{"formula": "monoclinic HfO2", "sg": "P21/c", "case": "Ba on Hf's site next to a vacancy of O, charge -3, spin 1/2, on the O site with 3 Hf at a mean 2.08 Å, about C1 symmetry, nucleus: Hf with 6 O at 2.02 to 2.32 Å, 3.25 Å from the atom with the most spin", "xc": "hybrid DFT (HSE06)", "remark": "hardly checked against measurements for such a metal; the orbital term is left out, and may be large; the isotropic part lacks core polarization", "¹⁷⁷Hf A-tensor eigenvalue of smallest magnitude [MHz]": 2.26, "¹⁷⁷Hf A-tensor eigenvalue of intermediate magnitude [MHz]": 10.0, "¹⁷⁷Hf A-tensor eigenvalue of largest magnitude [MHz]": 18.7}